PBE run on −1%-strained H–Si–CH2–Si(O)–OH dimer finished: strain and steric energy penalty = 0.88 eV per dimer, ionization energy = 4.75 eV